We ran r2SCAN+rVV10 on an m-ZrO2 (111) slab in vacuum (P21/c, 6 cation layers) (unpassivated, 49 Å² cell containing 1 Sr_Zr and 1 oxygen vacancy, dopants in the second cation layer from the surface) (remark: not checked against measurements; includes a lasting rearrangement of the host) and found that its average effective coordination number of Sr is 6.7, its mean Sr bond distance is 2.521 Å, its average q_Bader(Sr) is 1.63 e, its min. V_O–Sr spacing is 3.57 Å and its mean change of the bond vectors well away from the dopants is 0.05 Å.